DFT results

ordered Si0.5Ge0.5 (Amm2), +2.4% equibiaxial strain in (100)
functional: PET-MAD-S 1.6 (machine-learned potential)
softest optical mode frequency at q = 0 (negative if unstable): 82.12 1/cm

MgO4SiZn (Imma)
functional: SevenNet-0 (machine-learned potential)
softest optical mode frequency at q = 0 (negative if unstable): 105.9 1/cm

ordered Ge0.5Sn2.5N4 (I-4)
functional: DFT-r2SCAN
softest optical mode frequency at q = 0 (negative if unstable): 84.38 1/cm

ordered AlAs0.25P0.75 (P-43m), at the lattice parameters of Ga4AsP3
functional: DFT-PBE
softest optical mode frequency at q = 0 (negative if unstable): 120.7 1/cm
mean high-frequency relative permittivity: 8.460
directionally averaged long-wavelength refractive index: 2.909
n_e − n_o: 0.000